First-principles data

| Compound | Method | Remark | Result |
|---|---|---|---|
| a single Cr adatom at an A step (with a square microfacet) of Rh(111) | r2SCAN+rVV10 | this method missed its lab check on barriers; the slab's magnetism may be an artefact | activation energy for adatom hopping on the upper terrace 0.101 eV; activation energy for adatom hopping along the foot of the step 0.415 eV; hopping barrier for interlayer transport down the step, measured from the upper-edge site 0.459 eV; Schwoebel barrier for hopping over the step edge (descent saddle less terrace saddle) 0.546 eV; activation energy for step descent via the exchange mechanism, starting at the upper edge 0.539 eV; step-edge (Ehrlich–Schwoebel) barrier for interlayer exchange, descent saddle minus terrace saddle 0.626 eV |
| single Mn adatom at a square-microfacet (A-type) step on the Au(111) surface | RPBE | the same calculation in r2SCAN+rVV10 missed its lab check on barriers | activation energy for adatom hopping on the upper terrace 0.099 eV; activation energy for adatom hopping along the foot of the step 0.495 eV; hopping barrier for interlayer transport down the step, measured from the upper-edge site 0.345 eV; Schwoebel barrier for hopping over the step edge (descent saddle less terrace saddle) 0.209 eV; activation energy for step descent via the exchange mechanism, starting at the upper edge 0.002 eV; step-edge (Ehrlich–Schwoebel) barrier for interlayer exchange, descent saddle minus terrace saddle -0.134 eV |
| one Co adatom at the triangular-microfaceted B step of the Pd(111) surface | PBEsol | the same calculation in r2SCAN+rVV10 missed its lab check on barriers; the adatom is metastable, as it's lower once it enters or rearranges the surface | activation energy for adatom hopping on the upper terrace 0.165 eV; activation energy for adatom hopping along the foot of the step 0.305 eV; hopping barrier for interlayer transport down the step, measured from the upper-edge site 0.712 eV; Schwoebel barrier for hopping over the step edge (descent saddle less terrace saddle) 0.563 eV; activation energy for step descent via the exchange mechanism, starting at the upper edge 0.121 eV; step-edge (Ehrlich–Schwoebel) barrier for interlayer exchange, descent saddle minus terrace saddle -0.028 eV |
| single Au adatom at a square-microfacet (A-type) step on the Zr(0001) surface | PBEsol | the same calculation in r2SCAN+rVV10 missed its lab check on barriers | activation energy for adatom hopping on the upper terrace 0.161 eV; activation energy for adatom hopping along the foot of the step 0.400 eV; hopping barrier for interlayer transport down the step, measured from the upper-edge site 0.549 eV; Schwoebel barrier for hopping over the step edge (descent saddle less terrace saddle) 0.589 eV; activation energy for step descent via the exchange mechanism, starting at the upper edge 0.227 eV; step-edge (Ehrlich–Schwoebel) barrier for interlayer exchange, descent saddle minus terrace saddle 0.268 eV |
| one In adatom at the triangular-microfaceted B step of the Ir(111) surface | r2SCAN+rVV10 | this method missed its lab check on barriers; the program warned about an electronic state | activation energy for adatom hopping on the upper terrace 0.082 eV; activation energy for adatom hopping along the foot of the step 0.311 eV; hopping barrier for interlayer transport down the step, measured from the upper-edge site 0.162 eV; Schwoebel barrier for hopping over the step edge (descent saddle less terrace saddle) 0.047 eV |
| single Co adatom at a square-microfacet (A-type) step on the Ru(0001) surface | r2SCAN+rVV10 | this method missed its lab check on barriers; the slab's magnetism may be an artefact | activation energy for adatom hopping on the upper terrace 0.185 eV; activation energy for adatom hopping along the foot of the step 0.695 eV; hopping barrier for interlayer transport down the step, measured from the upper-edge site 0.471 eV; Schwoebel barrier for hopping over the step edge (descent saddle less terrace saddle) 0.481 eV |
| a single Zn adatom at an A step (with a square microfacet) of Zn(0001) | r2SCAN+rVV10 | this method missed its lab check on barriers | activation energy for adatom hopping on the upper terrace 0.017 eV; activation energy for adatom hopping along the foot of the step 0.213 eV; hopping barrier for interlayer transport down the step, measured from the upper-edge site 0.099 eV; Schwoebel barrier for hopping over the step edge (descent saddle less terrace saddle) 0.077 eV; activation energy for step descent via the exchange mechanism, starting at the upper edge 0.127 eV; step-edge (Ehrlich–Schwoebel) barrier for interlayer exchange, descent saddle minus terrace saddle 0.105 eV |
| one Ta adatom at the triangular-microfaceted B step of the Co(0001) surface | r2SCAN+rVV10 | this method missed its lab check on barriers | activation energy for adatom hopping on the upper terrace 0.236 eV; activation energy for adatom hopping along the foot of the step 0.288 eV; hopping barrier for interlayer transport down the step, measured from the upper-edge site 1.310 eV; Schwoebel barrier for hopping over the step edge (descent saddle less terrace saddle) 1.230 eV; activation energy for step descent via the exchange mechanism, starting at the upper edge 0.228 eV; step-edge (Ehrlich–Schwoebel) barrier for interlayer exchange, descent saddle minus terrace saddle 0.148 eV |